DFT results

| Compound | Space group | Method | Drude plasma energy ħΩ_p [eV] | Root mean square (RMS) electron velocity on the Fermi surface [×10⁵ m/s] | Product of resistivity and mean free path [×10⁻¹⁶ Ω m²] | Minimum plasma frequency [eV] | Maximum plasma energy ħω_p [eV] | ρ × λ (best axis) [×10⁻¹⁶ Ω m²] |
|---|---|---|---|---|---|---|---|---|
| Y2Ni3IrGe4 | P-4m2 | r2SCAN | 3.43 | 4.00 | 18.1 | 2.76 | 3.72 | 15.5 |
| Ra3MnN3 | P63/m | r2SCAN+rVV10 | 1.57 | 2.92 | 58.2 | 0.16 | 2.71 | 19.5 |